As measured, BiTe (P-3m1) has a = 6.47 Å (298 K).
Task: estimate the rVV10 result for tsumoite (BiTe).
Answer: lattice constant a 4.527 Å and lattice constant c 24.41 Å

Q: What does Stillinger-Weber (force field) give for the Cd3S2Se(11-20) surface (space group P3m1) (8.5 Å thick)?
A: The surface energy is 0.86 J/m2.

Task: estimate the GGA-PBEsol result for In2NAs (space group P3m1).
Answer: lattice constant a 3.863 Å, lattice constant c 6.581 Å, density 6.221 g/cm³, mean distance to the nearest neighbour 2.290 Å and shortest distance between two atoms 2.161 Å

Q: What does GGA-PBE give for the Ge4Si3C(11-20) surface (space group P3m1) (5.7 Å thick)?
A: The mean distance to the nearest neighbour is 2.236 Å, the distance between the film's outermost nuclei is 4.688 Å and the shortest distance between two atoms is 1.574 Å.

Q: What does TPSS give for Cs substituting for Rb in RbZn4As3 (space group P4/mmm) (1 in 4)?
A: The theoretical gap between filled and empty levels is 0.027 eV.

Task: estimate the r²SCAN result for the (11-20) surface of NbVC (space group P3m1) (4.5 Å film).
Answer: surface energy 3.22 J/m2

Q: What does GGA-PBEsol give for the Ge_Si defect (site 1 of 2) in NaSi (space group C2/c) (1 in every 16 substituted)?
A: The lattice constant a is 11.96 Å, the lattice constant b is 6.403 Å, the lattice constant c is 10.94 Å, the mean distance from the doped site to its 3 nearest neighbours is 2.485 Å and the change in volume per atom is 0.139 %.

Task: estimate the PET-OMat-S (machine-learned potential) result for the V_Cr[0] defect (site 1 of 4) in ordered Cr2S1.5Se1.5 (space group R3) (30-atom simulation cell, with respect to the elemental phases).
Answer: formation energy 2.17 eV

Q: What does PBE+D3(BJ) give for a two-dimensional (2D) nanosheet of NbSSe (space group P6_3mc) (1-layer-thick film) (remark: doubtful)?
A: The work function is 5.84 eV.

Task: estimate the r²SCAN result for the scheelite-type AgReO4(001) surface (11.3 Å thick).
Answer: ionization potential 7.32 eV

Task: estimate the r²SCAN+SOC result for TaNb14C6N9 (space group Cm).
Answer: density of states within about 0.4 eV of the Fermi level 0.430 states/eV per atom

Task: estimate the GGA-PBEsol result for the Si_Ni[0] defect (next to 2 Co, 4 Ge, 2 Ni and 2 Si) in CoNi3SiGe3 (space group Pm) (32-atom simulation cell, with respect to the elemental phases).
Answer: formation energy 2.14 eV